First-principles data

Formula & Symmetry & Theory & Result \\
\hline
C2H2N4O3 & P21/c & r2SCAN+rVV10 & hole effective mass m$_h$* at 3° from the (001) normal 7.7 m_e; m$_h$ at 3° to [100] 8.2 m_e; hole mass along the b-axis 24 m_e \\
Tb2CuB8O16 & P2_1/c, monoclinic & r²SCAN & hole mass along the b-axis 4.7 m_e; effective mass of holes in the c direction 12 m_e \\
MgSO4·4H2O & P21/c & r2SCAN+rVV10 & hole effective mass m$_h$* at 14° from the (001) normal 15 m_e; m$_h$ at 14° to [100] 27 m_e; hole mass along the b-axis 30 m_e \\
rhombohedral SiAsSe$_3$ & R$\bar{3}$ & r2SCAN+rVV10 & effective mass of holes in the a–b plane 1.5 m_e; effective mass of holes in the c direction 0.34 m_e \\
monoclinic PbAcO$_2$I & P2$_1$/m & r2SCAN+rVV10 & effective mass of holes at an angle of 2° to [10$\bar{1}$] 1.3 m_e; hole mass along the b-axis 3.6 m_e; effective mass of holes at an angle of 2° to [101] 9.7 m_e \\
monoclinic terbium oxide hydroxide & P2$_1$/m & r²SCAN & hole effective mass along the a axis 1.1 m_e; hole mass along the b-axis 1.5 m_e; out-of-plane hole effective mass (⊥ ab) 9.8 m_e \\
monoclinic FrFeI$_3$ & C2/c & r2SCAN+U+rVV10 & hole mass along the b-axis 1.2 m_e; m* of holes at 8° from the normal to (100) 2.1 m_e; m$_h$ at 8° to [001] 3.9 m_e \\
orthorhombic Cs$_2$LiCaCl$_5$ & Cmc2$_1$ & r2SCAN+rVV10 & hole effective mass along the a axis 2.9 m_e; effective mass of holes in the c direction 46 m_e \\
monoclinic BaBr$_2$·2H$_2$O & C2/c & r²SCAN & effective mass of holes in the c direction 2.0 m_e; hole mass along the b-axis 2.4 m_e; m$_h$* normal to the bc plane 8.0 m_e \\
trigonal GaGeO$_3$ & P$\bar{3}$1m & r²SCAN & effective mass of holes in the a–b plane 1.9 m_e; effective mass of holes in the c direction 0.46 m_e \\
monoclinic NpGe$_2$F$_8$ & C2/m & r2SCAN+rVV10 & effective mass of holes at an angle of 13° to [10$\bar{1}$] 15 m_e; hole mass along the b-axis 22 m_e \\
trigonal CsDyVBr$_6$ & P312 & r2SCAN+U+rVV10 & effective mass of holes in the a–b plane 26 m_e \\
monoclinic CeS$_2$Cl$_2$ & C2/m & r2SCAN+rVV10 & hole effective mass along [101] 1.1 m_e \\
orthorhombic RbAuThTe$_3$ & Cmcm & r2SCAN+rVV10 & hole effective mass along the a axis 0.23 m_e; effective mass of holes in the c direction 1.0 m_e; hole mass along the b-axis 6.3 m_e \\
monoclinic MgCoMnO$_4$ & P2/m & r2SCAN+U & hole mass along the b-axis 5.5 m_e; hole effective mass along the a axis 9.2 m_e \\
Sr4Ta2O9 & P63/m & r²SCAN & effective mass of holes in the a–b plane 5.6 m_e; effective mass of holes in the c direction 16 m_e \\
monoclinic praseodymium vanadate & P2$_1$/c & r²SCAN & m* of holes at 6° from the normal to (100) 3.5 m_e; hole mass along the b-axis 3.8 m_e; m$_h$ at 6° to [001] 11 m_e \\
orthorhombic Na$_2$Mg$_2$RuH$_8$ & Pbam & r²SCAN & hole mass along the b-axis 4.1 m_e; effective mass of holes in the c direction 4.7 m_e; hole effective mass along the a axis 7.8 m_e \\
monoclinic CsNaMnBr$_4$ & P2$_1$/m & r2SCAN+U+rVV10 & hole mass along the b-axis 0.56 m_e \\
triclinic Ho$_2$Zn(SO$_4$)$_2$(TeO$_3$)$_2$ & P$\bar{1}$ & r²SCAN & m$_h$ at 3° to [100] 1.9 m_e; m$_h$ at 15° to [001] 37 m_e; hole effective mass at 2° from the normal to the ac plane 46 m_e \\
spiroffite-type Co$_2$Te$_3$O$_8$ & - & r2SCAN+U & effective mass of holes at an angle of 7° to [101] 4.9 m_e; effective mass of holes at an angle of 12° to [10$\bar{1}$] 7.4 m_e; hole mass along the b-axis 9.7 m_e \\
rhombohedral CsTlB$_2$Cl$_8$ & R$\bar{3}$ & r2SCAN+rVV10 & effective mass of holes in the a–b plane 3.6 m_e; effective mass of holes in the c direction 21 m_e \\
triclinic NaLi$_2$TiCl$_6$ & P1 & r2SCAN+U & effective mass of holes at an angle of 5° to [110] 4.8 m_e; effective mass of holes at an angle of 9° to [101] 6.6 m_e; effective mass of holes at an angle of 6° to [011] 31 m_e \\
AcCmZr2O7 & Imma & r²SCAN & hole effective mass along the a axis 6.5 m_e; effective mass of holes in the c direction 7.0 m_e; hole mass along the b-axis 14 m_e \\
triclinic CuAlCOCl$_4$ & P$\bar{1}$ & r2SCAN+rVV10 & effective mass of holes at an angle of 21° to [1$\bar{1}$0] 15 m_e; m$_h$ at 18° to [001] 20 m_e; effective mass of holes at an angle of 5° to [110] 46 m_e \\
Rb2PtClF3 & Amm2 & r²SCAN & hole effective mass along the a axis 0.50 m_e \\
orthorhombic Na$_2$MnI$_2$Br$_2$ & Cmmm & r2SCAN+U+rVV10 & effective mass of holes in the c direction 0.32 m_e \\
triclinic CsHg$_2$MnBr$_8$ & P$\bar{1}$ & r2SCAN+U+rVV10 & m$_h$ at 3° to [001] 0.98 m_e; effective mass of holes at an angle of 13° to [110] 1.7 m_e; effective mass of holes at an angle of 6° to [1$\bar{1}$0] 8.1 m_e \\
RbFeBP2O8(OH) & P21/c & r2SCAN+U & effective mass of holes at an angle of 12° to [101] 4.8 m_e; hole mass along the b-axis 12 m_e; effective mass of holes at an angle of 13° to [10$\bar{1}$] 23 m_e \\
orthorhombic InGa$_4$S$_7$ & Pmn2$_1$ & r2SCAN+rVV10 & hole effective mass along the a axis 5.2 m_e; effective mass of holes in the c direction 13 m_e \\
monoclinic In$_3$AsTe$_3$ & Cm & r2SCAN+rVV10 & hole mass along the b-axis 0.19 m_e; hole effective mass m$_h$* at 10° from the (001) normal 1.3 m_e; m$_h$ at 10° to [100] 7.7 m_e \\
monoclinic Cs$_6$H$_5$Br & C2/m & r2SCAN+rVV10 & effective mass of holes at an angle of 2° to [101] 1.4 m_e; hole effective mass along [10$\bar{1}$] 1.8 m_e; hole mass along the b-axis 2.9 m_e \\